We ran HSE06 hybrid DFT on Rh_{Ti} in rutile TiO2 in P4_2/mnm, tetragonal (charge +2, spin 3/2, about C2 symmetry, nucleus: Ti with 6 O at 1.80 to 2.19 Å, 3.07 Å from the atom with the most spin, mean of 2 alike) (remark: hardly checked against measurements for such a metal; the ground state is unsure) and found that its smallest-magnitude principal value of the ⁴⁷Ti hyperfine tensor is -1.42 MHz, its ⁴⁷Ti hyperfine matrix eigenvalue with the second-largest absolute value is -1.72 MHz, its largest-magnitude principal value of the ⁴⁷Ti hyperfine tensor is -3.30 MHz and its core-polarization contribution to the ⁴⁷Ti isotropic hyperfine coupling is -0.18 MHz.
We ran HSE06 hybrid DFT on the Ti_{In}–Zn_{In} center in bixbyite In2O3 (charge +1, spin 1/2, on the In site with 6 O at a mean 2.19 Å and the In site with 6 O at a mean 2.19 Å, about C1 symmetry, nucleus: Ti with 6 O at 1.88 to 2.16 Å, part of the defect, 5.7 Å from the atom with the most spin) (remark: transition-metal guests' couplings missed their lab check; a lower, rearranged state exists) and found that its smallest-magnitude principal value of the ⁴⁷Ti hyperfine tensor is 0.03 MHz, its ⁴⁷Ti hyperfine matrix eigenvalue with the second-largest absolute value is 0.03 MHz, its largest-magnitude principal value of the ⁴⁷Ti hyperfine tensor is -0.04 MHz and its core-polarization contribution to the ⁴⁷Ti isotropic hyperfine coupling is -0.01 MHz.